Compound	Symmetry	Theory	Bulk modulus B [GPa]
monoclinic PtPd<sub>2</sub>Ag<sub>6</sub>	C2/m, #12	EAM (force field)	138
L12 Co<sub>3</sub>Pd	-	MACE-MPA-0 (machine-learned potential)	188
tetragonal CsKPdH<sub>2</sub>	I4mm, #107	MACE-MPA-0 (machine-learned potential)	14
tetragonal Au<sub>8</sub>Sb	I4/mmm, #139	GGA-PBEsol	152
Co3Al4	R-3m	EAM (force field)	140
cubic SrMgRh<sub>4</sub>	F-43m, #216	GGA-PBEsol	144
AuSnSb	F-43m	MACE-MPA-0 (machine-learned potential)	65
AgNCS	P21/m	r2SCAN+D3(BJ)	37
orthorhombic TiV<sub>2</sub>Ta<sub>3</sub>Ge<sub>3</sub>	Amm2, #38	MACE-MPA-0 (machine-learned potential)	191
rhombohedral La<sub>4</sub>Zn<sub>2</sub>In	R-3m, #166	SevenNet-0 (machine-learned potential)	35
tetragonal MgCd<sub>2</sub>HgTe<sub>4</sub>	I-4, #82	GGA-PBEsol	40
Ti4AuC2As	P-6m2	PET-OMat-S (machine-learned potential)	157
hexagonal Ru<sub>7</sub>Ni<sub>3</sub>	P-6m2, #187	MACE-MPA-0 (machine-learned potential)	273
MnAuCuAl	F-43m	MACE-MPA-0 (machine-learned potential)	125
Al4Te3SSe2	Cm	PET-MAD-S 1.6 (machine-learned potential)	22
monoclinic AuCu<sub>2</sub>Ag<sub>4</sub>In<sub>2</sub>	Cm, #8	GGA-PBEsol	117